[r²SCAN+rVV10] atomic Cl adsorbed on amorphous Al2O3 with 7.2 F per nm², coverage of 0.90 × 10¹⁴ cm⁻² (remark: one small patch, and a learned potential made the glass; the surface is metastable, as it has a lower form; a bond of the surface opens): min. d(Cl–Al), adsorbate Cl to surface Al = 2.09 Å
[rev-vdW-DF2] AlCl3I on the Al-terminated (110) surface of Al3Ta (remark: some starts fell apart, so it may be short-lived): minimum bond length from adsorbed-species chlorine to surface aluminum = 2.57 Å, d_max(Al-Cl) within the adsorbate = 2.20 Å, d(Al–I) in the adsorbate = 2.57 Å
[RPBE] Cl2 on clean NiAl(110), coverage 1.08 per nm², reacted: split into 2 × Cl (on Al and Ni), 1 Cl-Cl bond opened: min. d(Cl–Al), adsorbate Cl to surface Al = 2.39 Å